DFT results

Task: estimate the r2SCAN result for neutral antisite arsenic on the manganese sublattice in RhMnAs [P63mc, hexagonal] (36-atom supercell, elemental reference states).
Answer: E_f 1.8 eV

Q: What does PET-OMat-S (machine-learned potential) give for a neutral W vacancy (site 2 of 3) in VW3N4 [Pmm2] (32-atom cell, from the pure elements)?
A: The E_f is -1.4 eV.

Task: estimate the AM05 result for a neutral vacant aluminum site (next to 10 Al and 2 Ni) in Al3Ni [Pmmm, orthorhombic] (32-atom cell, Ni-rich growth conditions) (remark: doubtful: it includes the strain energy of another functional's geometry).
Answer: E_f 0.2 eV

Task: estimate the r2SCAN result for a neutral H vacancy (site 1 of 2) in RbH4VO2F4 [C2/c] (24-atom cell, from the pure elements).
Answer: E_f 1.1 eV

Task: estimate the BEEF-vdW result for a neutral Sc-on-Ag antisite in La2ScAg [P4mm] (32-atom cell, from the pure elements) (remark: doubtful: it includes the strain energy of another functional's geometry).
Answer: E_f 1.0 eV

Q: What does PBEsol give for a neutral vacant scandium site (site 1 of 3) in GaRh3Sc2 [P-3m1, trigonal] (36-atom supercell, elemental reference states)?
A: The E_f is 3.7 eV.

Task: estimate the r2SCAN result for neutral interstitial fluorine in Li3K2Br5 [C2/m, monoclinic] (30-atom supercell, elemental reference states) (remark: doubtful: it includes the strain energy of another functional's geometry).
Answer: E_f -1.4 eV

Q: What does r2SCAN give for a neutral vacant boron site in Ti3B2 [P4/mbm, tetragonal] (30-atom cell, B-rich growth conditions)?
A: The E_f is 2.9 eV.

Task: estimate the LDA result for neutral antisite yttrium on the gold sublattice in AlAgAuY [F-43m, cubic] (32-atom supercell, elemental reference states) (remark: doubtful: it includes the strain energy of another functional's geometry).
Answer: E_f 1.7 eV

Task: estimate the PBEsol result for a neutral vacant magnesium site in Bi4ZnMgSr2 [C2, monoclinic] (32-atom supercell, elemental reference states).
Answer: E_f 1.2 eV

Q: What does PET-OMat-S (machine-learned potential) give for a neutral vacant barium site in CrCuBaTe3 [P21/m, monoclinic] (24-atom supercell, elemental reference states)?
A: The E_f is 3.4 eV.

Q: What does rVV10 give for the neutral silicon self-interstitial in SiP [P-3m1, trigonal] (36-atom cell, P-rich growth conditions)?
A: The E_f is 3.1 eV.

Q: What does HSE06 give for a neutral N vacancy (6-fold site) in Zr5TaC2N4 [P-6m2] (48-atom cell, from the pure elements) (remark: doubtful: it includes the strain energy of another functional's geometry)?
A: The E_f is 3.1 eV.

Q: What does PET-OMat-S (machine-learned potential) give for a neutral vacant tellurium site in AlIn2Te4 [I-42m, tetragonal] (28-atom supercell, elemental reference states)?
A: The E_f is 1.1 eV.

Q: What does PET-OMAD-S (machine-learned potential) give for neutral antisite copper on the platinum sublattice in AlCu2Pt [P4/mmm, tetragonal] (32-atom supercell, elemental reference states)?
A: The E_f is 1.3 eV.

Q: What does PET-OMat-S+D3(BJ) (machine-learned potential) give for a neutral H vacancy (site 1 of 2) in Y2H2BrI3 [P3m1] (32-atom cell, from the pure elements)?
A: The E_f is 1.2 eV.

Task: estimate the LDA result for the neutral lanthanum self-interstitial in Zn2Ag3La [P6/mmm, hexagonal] (36-atom supercell, elemental reference states) (remark: doubtful: it includes the strain energy of another functional's geometry).
Answer: E_f 0.9 eV

Task: estimate the r2SCAN result for neutral interstitial boron in Al3Cu4Ag [Pmma, orthorhombic] (32-atom supercell, elemental reference states) (remark: doubtful).
Answer: E_f 2.7 eV

Task: estimate the HSE06 result for a neutral vacant platinum site (4-fold site) in GaPt2SrGe [P4/nmm, tetragonal] (30-atom supercell, elemental reference states) (remark: doubtful: it includes the strain energy of another functional's geometry).
Answer: E_f 1.4 eV

Q: What does PBEsol give for the neutral fluorine self-interstitial in AlSeO4F [P-1, triclinic] (28-atom supercell, elemental reference states)?
A: The E_f is 1.0 eV.

Task: estimate the r2SCAN+D3(BJ) result for neutral antisite bismuth on the silver sublattice in BiAgSBr2 [Cmcm, orthorhombic] (30-atom supercell, elemental reference states) (remark: doubtful).
Answer: E_f 1.5 eV

Q: What does r2SCAN give for a neutral Ga-on-Hf antisite (4-fold site) in Hf6ZnGa2 [P-62m] (27-atom cell, from the pure elements)?
A: The E_f is -0.3 eV.

Q: What does r2SCAN+SOC give for a neutral Rh vacancy in La4RhGa3 [Pmm2] (32-atom cell, from the pure elements) (remark: doubtful: it includes the strain energy of another functional's geometry)?
A: The E_f is 1.9 eV.

Q: What does LDA give for the neutral hafnium self-interstitial in Ga6PtHf [R-3m, rhombohedral] (32-atom supercell, elemental reference states) (remark: doubtful: it includes the strain energy of another functional's geometry)?
A: The E_f is -0.4 eV.